We ran HSE06, of the electrons alone, at long wavelengths on Gd8W9Mo3O48 (space group R3) and found that its refractive index is 1.581 and its birefringence is 0.001.
We ran r2SCANh, of the electrons alone, at long wavelengths on GaVO4 (space group C2/m) and found that its refractive index is 2.170 and its birefringence is 0.298.